Br1 Cs1 I2 Pb1 (No. 62) (lattice parameters and atomic positions from r2SCAN+rVV10) was studied in r2SCANh, where its theoretical minimum direct band gap equals 2.57 eV.
Within DD-RSH-CAM with spin-orbit coupling, sanmartinite (ZnWO₄) (structure from r2SCAN relaxation) is found to have a theoretical minimum direct band gap of 5.50 eV.